Computed values

According to revPBE0, Cd2SbAsS4Br2 (Cm, #8) (remark: doubtful: it includes the strain energy of another functional's geometry) has an energy relative to the composition-weighted average of CdAsS2Br and CdSbS2Br in their C2/m forms of 2.941 meV/atom.